First-principles data

formula & symmetry & case & theory & result \\
\hline
La2ZnCrO6 & R-3 & - & r2SCAN & lattice constant a 5.569 Å; lattice constant c 13.28 Å \\
Nb3S4 & P-3m1 & - & vdW-DF3-opt2 & volume 16.9 Å³/atom \\
ordered Cs0.2Rb0.8I & Immm & Te substituting for I (Te_I) (site 1 of 3), 1 of 15 replaced & HSE06 & lattice constant a 9.234 Å; lattice constant b 26.64 Å; lattice constant c 5.318 Å; mean distance from the doped site to its 6 nearest neighbours 3.794 Å; change in volume per atom 0.155 % \\
YTaCo4B4 & P4/mmm & - & r2SCAN+rVV10 & density of states within about 0.4 eV of the Fermi level 0.472 states/eV per atom \\
Ti3Ge(001) surface & Cmcm & 9.1 Å thin film & r2SCAN+SOC & work function 4.21 eV \\
La8Si5As & I-4 & neutral As-on-Si antisite defect (As_Si) (site 1 of 2), 28-atom host supercell & PBEsol & density of states within about 0.4 eV of the Fermi level 0.685 states/eV per atom \\
Rb4K4Ag4As3P & Cm & - & r2SCAN & energy of formation -0.47 eV/atom \\
ZrCu2Sn(10-10) surface & P63/mmc & 11.1 Å thin film & r2SCAN & mean distance to the nearest neighbour 2.560 Å; distance between the film's outermost nuclei 9.802 Å; shortest distance between two atoms 2.387 Å \\